Calculated properties

r²SCAN+rVV10 run on Cs₂NaTl₃Br₆ in C2/m finished: electric field gradient Vzz at Cs = 2.06 ×10²¹ V/m², asymmetry parameter η of the Cs EFG tensor = 0.80, magnitude of e²qQ/h at the Cs site = 0.171 MHz, max. NQR freq. (Cs) = 0.034 MHz, electric field gradient Vzz at Na = 0.42 ×10²¹ V/m², asymmetry parameter η of the Na EFG tensor = 0.59
r²SCAN+rVV10 run on C₁₅H₁₉ClO₃ in P1̄ finished: electric field gradient Vzz at Cl = 34.5 ×10²¹ V/m², asymmetry parameter η of the Cl EFG tensor = 0.16, magnitude of e²qQ/h at the Cl site = 68.2 MHz, max. NQR freq. (Cl) = 34.3 MHz